First-principles data

When LaCr2B6 in Immm is calculated with PBE, the compression modulus is 226 GPa. When Mn3CoSi in P213 is calculated with r2SCAN+rVV10, the formation energy is -0.3 eV atom⁻¹.